First-principles data

ordered NbAs₀.₂₅P₀.₇₅ (C2), uniaxial strain ∥ [010]: +2.4%; GGA-PBE; strain energy per atom 5.213 meV atom⁻¹; uniaxial normal stress (compression negative) 4.275 GPa
FePt₂Cu (Pmmm), uniaxial strain ∥ [010]: -1%; GGA-PBE; electronic density of states near the Fermi level (within about 0.4 eV) 0.678 states/eV per atom; largest single-site spin moment (m_max) 3.165 μ_B
tetragonal BaTiO3 (P4mm); GW (G0W0 from PBE); computed E_gap 3.35 eV; vs experimental value: band gap 3.2 eV (tetragonal, approximate)
BaCaZr2O6 (P4/mmm), on the lattice of BaSrZr2O6; r²SCAN; mean nearest-neighbor separation 2.247 angstrom; average Ca-site bond length (12 nearest neighbors) 2.913 angstrom